{"compound": "tetragonal MoMnIr2 intermetallic", "space_group": "P4/mmm", "method": "MACE-MPA-0 (machine-learned potential)", "elastic stiffness constant C44 [GPa]": 190.3, "Poisson's ratio (Voigt–Reuss–Hill average)": 0.229, "aggregate compressional wave velocity V_P [km/s]": 5.526, "aggregate shear-wave velocity V_S [km/s]": 3.277, "Debye temperature from elastic constants [K]": 447.0}
{"compound": "orthorhombic Al8P5Bi3", "space_group": "Amm2", "method": "HSE06", "aggregate shear-wave velocity V_S [km/s]": 3.022, "Debye temperature from elastic constants [K]": 345.8}
{"compound": "tetragonal VCoFe intermetallic", "space_group": "P4/nmm", "method": "PBEsol", "volume [Å³/atom]": 11.2}
{"compound": "orthorhombic gallium tantalum niobium oxide Ga2TaNbO8", "space_group": "Cmmm", "system": "external pressure of 6 GPa", "method": "HSE06", "theoretical band gap E_g [eV]": 3.30}
{"compound": "orthorhombic cesium rubidium cadmium fluoride CsRb2CdF5", "space_group": "Immm", "system": "(100) plane strained biaxially by -1.5%", "method": "PET-OMat-S+D3(BJ) (machine-learned potential)", "volume [Å³/atom]": 21.0}
{"compound": "cubic chromium aluminum fluoride CrAlF6", "space_group": "Fm-3m", "method": "PBEsol", "formation energy per atom [eV per atom]": -3.07}
{"compound": "trigonal In2TeSe", "space_group": "P3m1", "system": "ordering with P3m1 symmetry, 17% of pairs unlike", "method": "HSE06+D3", "relative energy taking the P-6m2 atomic ordering with 33% unlike-species pairs as zero [meV atom⁻¹]": 0.356}
{"compound": "CsSbN2", "space_group": "Fd-3m", "method": "PBEsol", "remark": "doubtful: two programs disagree under PBEsol", "refractive index at 589 nm": 2.791, "absorption index k at 589 nm": 0.559}
{"compound": "tetragonal tungsten ruthenium silicide WRu5Si4", "space_group": "P4/mmm", "method": "PBEsol", "formation energy per atom [eV per atom]": -0.59}
{"compound": "monoclinic lead molybdenum oxide Pb3MoO6", "space_group": "C2/m", "system": "-3% (001) biaxial strain, out-of-plane dimension fixed", "method": "WC", "CBM effective mass [mₑ]": 0.59}
{"compound": "monoclinic indium fluoride In2F3", "space_group": "C2/m", "system": "(001) plane strained biaxially by +1.5%", "method": "HSE06", "theoretical band gap E_g [eV]": 2.13}
{"compound": "monoclinic K2TeBr4I2", "space_group": "C2/m", "system": "(010) plane strained biaxially by -1%", "method": "PET-MAD-S 1.6+D3(BJ) (machine-learned potential)", "E_strained − E_unstrained [meV atom⁻¹]": 0.573, "mean in-plane stress σ_∥ (positive = tensile) [GPa]": -0.268}
{"compound": "tetragonal yttrium cobalt germanide YCo2Ge2", "space_group": "I4/mmm", "method": "PBEsol", "volume [Å³/atom]": 15.2}
{"compound": "trigonal titanium copper boride TiCuB", "space_group": "P-3m1", "system": "(0001) plane strained biaxially by +3%", "method": "MS-PBEl", "theoretical band gap E_g [eV]": 0.00}
{"compound": "tetragonal ZrTiO4 (zirconium titanate)", "space_group": "P-42_1m", "system": "[001] axis strained uniaxially by -1%", "method": "PET-OMat-S (machine-learned potential)", "E_strained − E_unstrained [meV atom⁻¹]": 1.371, "σ_uniaxial (tensile > 0) [GPa]": -3.659}
{"compound": "zinc-blende ZnS", "method": "PBEsol", "relative total energy (P63mc phase taken as zero) [meV atom⁻¹]": -0.80}